- gas-phase reaction Al(CH3)ClF → Al(CH3)F + Cl: a collision-limit estimate on PBE0-D3(BJ) with Lindemann falloff (remark: not checked against measurements) lg(k_upper / s⁻¹) at 300 °C, 100 Pa of N2 -27.8
- amorphous InGaZnO4 with an amorphous Al2O3 overlayer, O atom (bonded to 1 H at 1.00 Å, 1 Sn at 1.97 Å and 1 Zn at 2.03 Å; bonded to the added H and Sn; 0.6 Å into the amorphous InGaZnO4 from the interface) at Sn on Ga's site with added H (charge +2; 0.5 Å into the amorphous InGaZnO4 from the interface) in a stack: HSE06 (remark: one small model of the interface; includes a wider rearrangement of the stack; atoms move off their sites) ground-state intrinsic atomic orbital (IAO) charge on the oxygen atom -0.88 e
- Pca2₁ HfO2, stress-free, uniform polarization reversal with the polar and spacer layers swapping roles: HSE06 on r2SCAN+rVV10 geometries (remark: another path to the same state is lower) calculated bandgap energy (at the transition state) 6.9 eV
- porous organosilicate glass (SiCOH) with a CH3:Si ratio of 2:3 (Si27C18O45H54 model), reaction Si-O + HF → Si-F + H-O of one molecule with one Si-O bond, for one representative 1.62 Å Si–O bond, attacked Si coordinated by 3 O and 1 C, leaving O by 2 Si, Si–O–Si angle 141°: r2SCAN on r2SCAN+rVV10 geometries (remark: not checked against measurements; the glass is a bond-switching model) initial-state energy (molecule next to the bond) referenced to the free gas and the bare glass -0.36 eV
- SrAuCd [Pnma], r2SCAN structure, axes b < a < c: PBEsol + Boltzmann transport with a constant relaxation time (remark: the same calculation in r2SCAN missed its lab check on Hall coefficients for a constant mean free path) weak-field ordinary Hall coefficient at 295 K with the magnetic field along the a axis 5.02 ×10⁻¹⁰ m³/C, normal Hall coefficient at 295 K (low field along b, negative for n-type conduction) -2.78 ×10⁻¹⁰ m³/C, R_H (ordinary, B → 0, B ∥ c, T = 295 K, negative if electron-like) 0.969 ×10⁻¹⁰ m³/C, orientationally averaged weak-field ordinary Hall coefficient at 295 K 1.07 ×10⁻¹⁰ m³/C
- bimolecular step Ti(N(CH3)2)2Cl2(ad) + AlI2(ad) → Ti(N(CH3)2)2Cl(ad) + AlClI2(ad) on the Al-terminated γ-TiAl(110) slab: harmonic transition-state theory on rev-vdW-DF2 (remark: this method missed its lab check on barriers) log10 of the reverse rate coefficient in s⁻¹ per surface site at 300 °C, for unit coverages of the reacting species 9.3
- clean RuAl(110) surface, surface Ru atom (bonded to H, 6 Al and 4 Ru, and to 2 C of the adsorbate; 0.2 Å above the adsorbate-free surface's top heavy atom) beside intact adsorbed acetylacetone (enol), adsorption density 1.00 nm⁻²: r2SCAN+rVV10 r(Ru-H) 1.82 Å, Ru-Al bond length (min) 2.56 Å, maximum Ru–Al bond length 2.73 Å, shortest Ru–Ru bond length 2.95 Å, Ru-Ru bond length (max) 3.13 Å, minimum Ru–C bond distance to the adsorbed species 2.30 Å
- *SiHI → *SiI + *H on the Co/Si-terminated CoSi(100) facet: harmonic transition-state theory on rev-vdW-DF2 (remark: this method missed its lab check on barriers; a bond is so stretched that an adsorbate may be little more than its pieces) lg(k_fwd/s⁻¹) at 200 °C 12.0, lg(k_fwd/s⁻¹) at 300 °C 12.2, lg(k_fwd/s⁻¹) at 400 °C 12.3
- bare InN(10-10), reaction Ga (adatom) + In (top layer) → Ga (top layer) + In (adatom) (incorporation of an adatom), 1.61 nm² surface cell: rev-vdW-DF2//r2SCAN+rVV10 (remark: not checked against measurements) reaction energy for incorporation (negative = exothermic) -1.18 eV
- low-density a-InGaZnO4 model with ρ = 5.24 g·cm⁻³, O atom (bonded to 1 Ga and 3 Zn at 1.82 to 2.09 Å), melt-quench model no. 4, without defects: HSE06 on r2SCAN geometries (remark: such values missed their lab check; a learned potential made the glass) C_Q (e²qQ/h) of ¹⁷O -3.05 MHz
- lone Cu atom on a substrate-free pristine 1H-TaS2 single layer: RPBE on rev-vdW-DF2 geometries (remark: the same calculation in r2SCAN+rVV10 missed its lab check) binding energy at the most stable site, relative to the free atom (positive = bound) 2.45 eV, transition-state energy relative to the isolated atom, for passage through the sheet 0.82 eV
- twofold-coordinated N with a dangling bond (bonded to two Si) near the Si3N4/Si(001) interface, z = 4.4 Å into amorphous Si3N4, with z = 0 at interface 1: TASK (remark: one site in one model; one charge is only metastable; the same calculation in HSE06 missed its lab check) defect level (+1/0) above E_V of silicon -1.86 eV
- NH3 on substrate-free monolayer h-BN, non-dissociative adsorption, θ = 0.74 nm⁻²: RPA@PBEsol//r2SCAN+rVV10 (remark: not checked against measurements) adsorption energy, defined as E(adsorbate/surface) − E(surface) − E(free adsorbate) -0.10 eV
- reaction Rh(Me-amd)(CO)2(g) + 2 NH3(g) → Rh(s) + 4 HCN(g) + 2 CO(g) + 11/2 H2(g), Me-amd: N,N'-dimethylacetamidinate: r2SCAN+rVV10//rev-vdW-DF2 (remark: this method missed its lab check, putting depositions too far uphill) reaction energy without zero-point or thermal corrections 10.10 eV, Gibbs free energy of reaction at 200 °C and 1 bar partial pressure of each gas 3.15 eV, Gibbs free energy of reaction at 300 °C and 1 bar partial pressure of each gas 2.01 eV, Gibbs free energy of reaction at 400 °C and 1 bar partial pressure of each gas 0.86 eV
- clean W(110), reaction Hf(OtBu)4 → Hf(OtBu)3* + OtBu* (Hf(OtBu)4 = tetrakis(tert-butoxo)hafnium) at a full inhibitor layer of 3-hexyne (bound by hexyne → C6H9* + ½ H2; 3.4 per nm²), 10 Pa gas pressure, 1.48 nm² cell: transition-state theory on r2SCAN+rVV10 (remark: not checked against measurements; a surface atom is drawn up, over an unknown barrier; from a constrained structure, not a true saddle; with estimated vibrations) log10 of the forward prefactor in s⁻¹ at 250 °C, with the adsorbed state as the initial state 9.8, log10 of the forward rate constant from the adsorbed state (s⁻¹) at 250 °C -42.8
- an O vacancy in amorphous In-Ga-Zn oxide (In:Ga:Zn = 1:3:2), mean over samples, Fermi level at the conduction band minimum, against ½O2: HISS (remark: a learned potential made the glass; not checked against measurements) formation energy of the energetically most favourable site, charge +2 3.70 eV, formation energy of the energetically most favourable site, charge 0 2.98 eV